DFT results

2H-carborundum, silicon interstitial / r2SCAN with HSE06 band edges / transition level above valence band (+4/+3): 0.14 eV / transition level below conduction band (+4/+3): 3.02 eV / transition level above valence band (+3/+2): 0.99 eV / transition level below conduction band (+3/+2): 2.17 eV / transition level above valence band (+2/0): 2.48 eV / transition level below conduction band (+2/0): 0.69 eV
BaGaSnH (barium gallium tin hydride) (No. 156), gallium interstitial / r2SCAN with HSE06 band edges (remark: further charges may be stable) / transition level above valence band (+3/+2): 0.17 eV / transition level below conduction band (+3/+2): 0.65 eV / transition level above valence band (+2/+1): 0.21 eV / transition level below conduction band (+2/+1): 0.61 eV / transition level above valence band (+1/0): 0.82 eV / transition level below conduction band (+1/0): 0.00 eV